Compound, Space group, System, Functional, Remark, "Equilibrium activation energy of diffusion by Ti vacancies, from its most stable site (Ti-rich) [eV]", "Equilibrium activation energy of diffusion by Ti vacancies, from its most stable site (Si-rich) [eV]"
hexagonal Ti5Si3, #193, "Zn impurity, rich conditions defined by equilibrium with the elemental solids or by vacancy formation energies falling to zero, other intermetallic or compound phases disregarded", DFT (r2SCAN), this method missed its lab check, 7.39, 3.92
orthorhombic TiSi2, #70, "Fe impurity, rich conditions defined by equilibrium with the elemental solids or by vacancy formation energies falling to zero, other intermetallic or compound phases disregarded", optB86b-vdW on r2SCAN geometries, the same calculation in r2SCAN missed its lab check; this route is in doubt, 8.13, 5.66